Calculated properties

## Ir(111) with adsorbed BCl
rev-vdW-DF2 results
shortest B-Ir distance (adsorbate B, surface Ir): 2.12 Å
B-Cl bond length of the adsorbed species: 1.74 Å